First-principles data

| compound | case | functional | remark | ground-state QTAIM charge of Hf [e] | Bader charge on Hf in the core-hole state, including the charge of the hole [e] | range of initial-state Hf 4f7/2 core-level shifts among like atoms (max − min) [eV] |
|---|---|---|---|---|---|---|
| clean (-111)-oriented monoclinic HfO2 surface | surface Hf atom (bonded to 6 O, and to N of the adsorbate; 1.4 Å below the adsorbate-free surface's top heavy atom; one of 2 alike) beside intact adsorbed benzotriazole, at a coverage of 0.76/nm² | r2SCAN on r2SCAN+rVV10 geometries | at best metastable, as a reacted form is lower | 2.63 | 2.77 | 0.08 |